{"formula": "strontium thioaluminate", "sg": "Cccm, No. 66", "case": "V_Sr^0, 28-atom simulation cell", "xc": "SOGGA", "total spin magnetic moment of the cell [Bohr magnetons]": 1.991, "maximum local spin moment [Bohr magnetons]": 0.351}
{"formula": "Ti3AlC", "sg": "R-3m, No. 166", "case": "Sn_Al, sublattice concentration 1/7", "xc": "LDA", "near-Fermi-level density of states (DOS, window half-width ≈ 0.4 eV) [states/eV per atom]": 0.744}
{"formula": "CaLu2O4", "sg": "Cmcm", "xc": "r2SCAN", "calculated largest energy gap near the Fermi level [eV]": 3.483, "calculated HOMO-LUMO gap [eV]": 3.483}
{"formula": "TiTaB3", "sg": "Cmcm, No. 63", "xc": "HSE06", "calculated VBM–CBM gap [eV]": 0.00}
{"formula": "Ti2In3", "sg": "P4/m, No. 83", "case": "(100) face, slab thickness = 10.1 Å", "xc": "PBEsol", "E_vac − EF [eV]": 4.08}
{"formula": "Ti4AuSbN2", "sg": "P-6m2, No. 187", "xc": "OFR2", "near-Fermi-level density of states (DOS, window half-width ≈ 0.4 eV) [states/eV per atom]": 0.704}
{"formula": "cadmium metastannate", "sg": "R3c, No. 161", "xc": "HSE06", "ΔEf [eV/atom]": -1.43}
{"formula": "calcium metagermanate", "sg": "R-3, No. 148", "case": "V_Ca^0, 40-atom simulation cell", "xc": "MS1", "total spin magnetic moment of the cell [Bohr magnetons]": 2, "maximum local spin moment [Bohr magnetons]": 0.376}
{"formula": "hafnium monoboride", "sg": "Cmcm, No. 63", "case": "(100) face, slab thickness = 10.5 Å", "xc": "r2SCAN+SOC", "remark": "doubtful: it includes the strain energy of another functional's geometry", "surface energy [J/m2]": 3.04}
{"formula": "Co6Pd", "sg": "R-3m, No. 166", "case": "(11-20) face, slab thickness = 5.0 Å", "xc": "PBEsol", "magnetic moment per atom [μ_B/atom]": 1.54}
{"formula": "Cd2Zn3S2Te3", "sg": "R3m, No. 160", "xc": "HSE06", "lattice parameter a [Å]": 4.265, "cell length c [Å]": 52.49, "crystallographic density Dx [g cm⁻³]": 5.228, "average distance from each atom to its closest neighbor [Å]": 2.561, "shortest interatomic distance d_min [Å]": 2.338}
{"formula": "AuAgCuIn3", "sg": "C2/m", "case": "(110) surface, 14.1 Å film", "xc": "GAM", "near-Fermi-level density of states (DOS, window half-width ≈ 0.2 eV) [states/eV per atom]": 0.354}
{"formula": "CdHgSeTe", "sg": "P3m1, No. 156", "case": "Cu_i^0, 48-atom simulation cell", "xc": "HSE06", "calculated HOMO-LUMO gap [eV]": 0.000}
{"formula": "SnS2", "sg": "C2/m", "case": "P substituting for S, 1 in 24", "xc": "rVV10", "substitution energy [eV]": 1.71}
{"formula": "GaB5P6", "sg": "P3m1, No. 156", "xc": "PBEsol", "near-Fermi-level density of states (DOS, window half-width ≈ 0.4 eV) [states/eV per atom]": 0.110, "G_VRH [GPa]": 112.4, "modulus of elasticity (Hill average) [GPa]": 266.7, "elastic tensor component C11 [GPa]": 279.1, "elastic tensor component C12 [GPa]": 69.58, "elastic tensor component C13 [GPa]": 46.35}
{"formula": "Ca2NbN3", "sg": "Cmc2_1, No. 36", "case": "H_i^0, 36-atom simulation cell", "xc": "r2SCAN", "maximum host-atom displacement [Å]": 0.268}